Simulation summary

As3C3Ta4Ti2 (C2/c, #15) by DFT (r2SCAN) → formation energy -0.84 eV atom⁻¹
Ni2Pd3Zn (Cmmm, #65) by DFT (r2SCAN) → formation energy -0.17 eV atom⁻¹
YCl3·6H2O (P2/c, #13) by r2SCAN+rVV10 → formation energy -1.42 eV atom⁻¹ [measured: formation enthalpy = -679.87 kcal/mol for YCl3(H2O)6 (298 K)]
Cl6KNaRu (P-31c, #163) by r2SCAN+rVV10 → formation energy -1.42 eV atom⁻¹
La4PdAg3 (Pmm2) by DFT (r2SCAN) → formation energy -0.40 eV atom⁻¹
InPd2Ta (P4/mmm, #123) by DFT (r2SCAN) → formation energy -0.37 eV atom⁻¹
Ga2MgNi (Cmcm, #63) by DFT (r2SCAN) → formation energy -0.34 eV atom⁻¹
Fe6P4Ti (P-6m2, #187) by DFT (r2SCAN) → formation energy -0.48 eV atom⁻¹
Ac2PbS4 (I-42d, #122) by r2SCAN+rVV10 → formation energy -2.02 eV atom⁻¹
dialuminum triselenide (Pnma, #62) by DFT (r2SCAN) → formation energy -1.01 eV atom⁻¹ [measured: Al2Se3 (phase not stated): formation enthalpy = -135 kcal/mol (298 K)]
Pd3RuSi4Y2 (P-4m2, #115) by DFT (r2SCAN) → formation energy -0.97 eV atom⁻¹
F4Fr2Mn (I4/mmm, #139) by r2SCAN+U → formation energy -2.94 eV atom⁻¹
CeY2I6 (C2/m) by r2SCAN+rVV10 → formation energy -1.47 eV atom⁻¹
C15H15NO3 (P21, #4) by r2SCAN+rVV10 → formation energy -0.18 eV atom⁻¹
Pd4Si4Ti3 (Immm, #71) by DFT (r2SCAN) → formation energy -0.73 eV atom⁻¹
V3Ru4Cu (R-3m) by DFT (r2SCAN) → formation energy -0.29 eV atom⁻¹